[BEEF-vdW] Sn4Ga3AlTe4 in Pm, monoclinic: theoretical band gap = 0.0 eV
[HSEsol+SOC] Ge8Bi2AsP3 in Pm, monoclinic, on the lattice of Sn8Bi2AsP3: theoretical band gap = 0.0 eV
[HSE12] PdCuSn6 in R-3: theoretical band gap = 0.0 eV
[hybrid DFT (HSE06)] Zn3Hg2SSe4 in R3m, rhombohedral: theoretical band gap = 0.9 eV
[DFT (r2SCAN)] PtCo4Fe in P6/mmm, hexagonal, +3% shear strain between [0001] and [11-20]: theoretical band gap = 0.0 eV
[DFT (LDA)] NiY6Ge2 in P-62m, hexagonal, -2% biaxial strain in the (10-10) plane: theoretical band gap = 0.0 eV
[GW (G0W0@PBEsol)] HfBi12O20 in I23, cubic: theoretical band gap = 3.1 eV
[PBEsol+SOC] GaFeCr2N in P4/mmm, tetragonal: theoretical band gap = 0.0 eV
[HSEsol+SOC] NiIr8 in I4/mmm, tetragonal, -0.75% uniaxial strain along [100]: theoretical band gap = 0.0 eV
[hybrid DFT (HSE06)] Nb2SrO5 in Cmmm, orthorhombic: theoretical band gap = 0.0 eV
[MN12-SX] LaYSi2O7 in C2, C2 order with 100% unlike pairs: theoretical band gap = 6.1 eV
[DFT (r2SCAN)] C14H10N4O4 in P-1, triclinic: theoretical band gap = 2.9 eV
[HSE12s] VNbTi2O8F2 in Cm, monoclinic, on the lattice of Zr2NbVO8F2: theoretical band gap = 4.1 eV
[DFT-PBEsol] GaAgClBr3 in P1, triclinic: theoretical band gap = 2.7 eV
[LDA (VWN)] TaLiTe2 in P6_3/mmc, hexagonal: theoretical band gap = 0.6 eV
[hybrid DFT (HSE06)] stannite HgCu2GeS4, -1% uniaxial strain along [100]: theoretical band gap = 1.2 eV; vs measured: unstrained HgCu2GeS4 (high-temperature orthorhombic, Pmn21): band gap 1.6 eV
[hybrid DFT (HSE06)] BiAgTe2 in R3m, rhombohedral: theoretical band gap = 0.8 eV; vs measured: BiAgTe2 (rocksalt (B1), Fm-3m): band gap 0.3 eV
[PBEsol+DMFT] MnZn6 in Cmmm: theoretical band gap = 0.0 eV
[evGW0@r2SCAN] Zr2CaBaO6 in P4/mmm, tetragonal, on the lattice of BaCaTi2O6: theoretical band gap = 5.5 eV
[hybrid DFT (HSE06)] Al3N2As in Cmc2_1, orthorhombic, +2.25% biaxial strain in the (001) plane: theoretical band gap = 2.4 eV
[TASK] chalcopyrite CdGeAs2, -3.6% biaxial strain in the (100) plane, other dimensions held: theoretical band gap = 0.9 eV; vs measured: unstrained CdGeAs2 (I-42d): band gap 0.53 eV
[hybrid DFT (HSE06)] PbCaSrBaSe4 in P-1, triclinic, P-1 order: theoretical band gap = 2.8 eV
[hybrid DFT (HSE06)] Cu4BaSb2 in R-3m, rhombohedral: theoretical band gap = 0.0 eV
[DD-r2SCANH] C14H12N2Se4 in P-1, triclinic, at 2 GPa: theoretical band gap = 1.3 eV
[rMS-RPBEl] HfSc2Sr3O9 in P-3m1, trigonal: theoretical band gap = 0.0 eV
[DFT (r2SCAN)] NiOF3 in C2/m, monoclinic, -0.8% uniaxial strain along [010]: theoretical band gap = 0.0 eV
[SCAN+rVV10] C2Cl4N3P in Cmcm, orthorhombic, -0.5% biaxial strain in the (001) plane: theoretical band gap = 4.1 eV
[DD-RSH-CAM] HfAg2Cs2Se4 in C222, orthorhombic: theoretical band gap = 3.4 eV
[optB88-vdW] Au5Ag4Sn in P3m1: theoretical band gap = 0.0 eV
[vdW-DF-cx] TlLa2NaS4 in P2/m, monoclinic: theoretical band gap = 1.7 eV
[DD-RSH-CAM] SnGa2MgN4 in Pmm2, orthorhombic: theoretical band gap = 1.9 eV
[PBEsol+D3] SnLi2F6 in R3, rhombohedral, on the lattice of Li2PbF6: theoretical band gap = 4.8 eV